When HF in the presence of trifluoroacetic acid (TFA) at 270 °C and 15000 Pa is calculated with PBE-D3 (remark: the pressure is the additive's, beside 1,000 Pa of HF), the helper's saddle energy on nitride is -0.64 eV, the helper's share of the nitride's rate is 0.90, the helper's saddle energy on oxide is 0.03 eV and the log10 of the selectivity for nitride is 3.73.
When HF with O=C(O)C(F)(F)C(F)(F)F as an additive (temperature 120 °C, pressure 3000 Pa) is calculated with PBE-D3 (remark: the pressure is the additive's, beside 1,000 Pa of HF), the helper's saddle energy on nitride is -0.66 eV, the helper's share of the nitride's rate is 0.98, the helper's saddle energy on oxide is 0.04 eV and the log10 of the selectivity for nitride is 8.06.
When HF with O=C(O)C(F)Cl as an additive (temperature 230 °C, pressure 5000 Pa) is calculated with B3LYP-D3(BJ) (remark: the pressure is the additive's, beside 1,000 Pa of HF), the helper's saddle energy on nitride is -0.42 eV and the helper's saddle energy on oxide is 0.21 eV.